Computed values

Crystal & System & Method & Remark & Result \\
\hline
Br loss from SiBr2N(CH3)2* to give SiBrN(CH3)2* and Br* on the Si-terminated (210) facet of HfSi (axis convention b < c < a) & - & RPBE//rev-vdW-DF2 & not checked against measurements; a bond is so stretched that an adsorbate may be little more than its pieces & reaction energy at infinite separation of the adsorbed species -1.04 eV \\
*HCHO → *HCO + *H on Ir(111) predosed with chlorine to 7.8 atoms nm⁻² & 1.03 nm² surface supercell & r2SCAN+rVV10//rev-vdW-DF2 & not checked against measurements; the layer rearranges into a higher form than its reference, and a lower one may exist; an adsorbed state may be short-lived; the search may have missed a lower arrangement of the layer & reaction energy at infinite separation of the adsorbed species -0.21 eV \\
the reaction MoBr3* → MoBr2* + Br* on Si-terminated Mo3Si(110) precovered with 17.7 Si per nm² & 1.35 nm² cell & RPBE//rev-vdW-DF2 & this method puts whole depositions too far uphill; the surface itself rearranges; an adsorbed state may be short-lived; the search may have missed a lower arrangement of the layer & reaction energy at infinite separation of the adsorbed species -0.25 eV \\
the reaction CH3OH* → CH3O* + H* on Mo(110) precovered with 2.3 (EtCp) per nm² & 1.75 nm² cell & RPBE//rev-vdW-DF2 & not checked against measurements & reaction energy at infinite separation of the adsorbed species -0.71 eV \\
hydroxylated cubic bixbyite Y2O3(111) with 3.1 bridging OH groups per nm² & reaction O-H* + Ti(NMe2)4 → O-Ti(NMe2)3* + HNMe2 (first ligand exchange), surface cell area 1.94 nm² & HSE06-D3(BJ)//r2SCAN+rVV10 & not checked against measurements & reaction energy ΔE, separated reactants → separated products -2.10 eV; energy of reaction from isolated reactants to adsorbed products, before any product desorbs -2.78 eV; desorption energy of the gas-phase product 0.68 eV \\
on Pt(111), the step SiH3OC(CH3)(CHC(CH3)(O))(a) → acac(a) + SiH3(a) & acac: acetylacetonate & optB88-vdW//rev-vdW-DF2 & not checked against measurements; a lower, chelated state may have been missed & reaction energy at infinite separation of the adsorbed species -0.28 eV \\
bare α-quartz SiO2(0001), closed by siloxane bridges & reaction H2S → SH* + H* (dissociative adsorption), 1.44 nm² cell & HSE06-D3(BJ)//r2SCAN+rVV10 & not checked against measurements & ΔE_r (separated reactants → product) at the best site found -0.19 eV \\
the reaction Ni(CH2CHCH2)* → Ni* + CH2CHCH2* on Ni/Si-terminated NiSi(010) (axes b < a < c) & - & r2SCAN+rVV10//rev-vdW-DF2 & this method puts whole depositions too far uphill & reaction energy at infinite separation of the adsorbed species -0.14 eV \\
Co/Si-terminated CoSi2(110): SiI3OC(CH3)(CHC(CH3)(O))* -> SiI2OC(CH3)(CHC(CH3)(O))* + I* & - & optB88-vdW//rev-vdW-DF2 & not checked against measurements; a lower, chelated state may have been missed & reaction energy at infinite separation of the adsorbed species -1.40 eV \\
rebonded SB step model of otherwise clean Si(001)-(2 × 1) & reaction CH3* + H* → CH4(g) (recombinative desorption) at the two atoms of the upper terrace's last dimer (Si-CH3 and Si-H), surface cell area 4.73 nm² & r2SCAN+rVV10 & not checked against measurements; other bonds change too; the steps were kept buckled, though a level form with spins is lower in some methods & ΔE to the non-interacting products (reaction energy) 1.76 eV; desorption energy of the gas-phase product 0.07 eV \\
the reaction N2O* → NO* + N* on Ru(0001) precovered with 5.9 CH3 per nm² & 1.02 nm² cell & rev-vdW-DF2 & not checked against measurements & reaction energy at infinite separation of the adsorbed species -2.06 eV \\
SiH3CH3(ads) → SiH2CH3(ads) + H(ads) on Si-terminated PtSi(011), axes b < a < c, at an Cl precoverage of 6.3 nm⁻² & 1.58 nm² surface supercell & r2SCAN+rVV10//rev-vdW-DF2 & not checked against measurements; the surface itself rearranges & reaction energy at infinite separation of the adsorbed species -0.19 eV \\
hydrogenated amorphous silicon carbide (a-SiC:H, 42 at.% H, Si40C44H60 cell) & reaction Si-C + CH3OH → Si-OCH3 + H-C of one molecule with one Si-C bond, one representative site: d(Si–C) = 1.89 Å, attacked Si neighbors 4 C, leaving C neighbors 2 H + 2 Si, ∠Si–C–X = 105°, 107°, 115° from this bond & PBE0-D3(BJ) on r2SCAN+rVV10 geometries & the same calculation in r2SCAN+rVV10 missed its lab check on reaction energies; the glass is a bond-switching model; other bonds change too & energy of reaction from the separated gas molecule and glass, negative when energetically favored 1.48 eV \\
AlHCl* → AlH* + Cl* on D0₂₃-ZrAl3(110), Al-terminated & - & rev-vdW-DF2 & this method puts whole depositions too far uphill & reaction energy at infinite separation of the adsorbed species -0.02 eV \\
clean (10-10) facet of wurtzite-phase ZnO & reaction Sn(NMe2)4 → Sn(NMe2)3* + NMe2* (dissociative adsorption), surface cell area 1.34 nm² & RPBE//r2SCAN+rVV10 & not checked against measurements; charge probably enters the slab's conduction band, so it's sensitive to the k-mesh and method & reaction energy from separated reactants to product 0.09 eV \\
reaction TiI* → Ti* + I* on Al-terminated γ-TiAl(110) precovered with 17.5 Al per nm² & 1.37 nm² surface supercell & RPBE//rev-vdW-DF2 & this method puts whole depositions too far uphill & reaction energy at infinite separation of the adsorbed species 0.76 eV \\